First-principles data

rev-vdW-DF2 gives SiH3SiH2 adsorbed on Mo(110) precovered with 4.5 N(CH3)2 per nm² (1.12 nm² cell) (remark: the layer rearranges into a higher form than its reference, and a lower one may exist; an adsorbed state may be short-lived) a minimum adsorbate–surface Si–Mo distance of 2.51 Å, a minimum adsorbate–surface H–Mo distance of 1.84 Å, a longest silicon-hydrogen bond length in the adsorbate of 1.72 Å and a Si–Si bond distance in the adsorbate of 2.38 Å.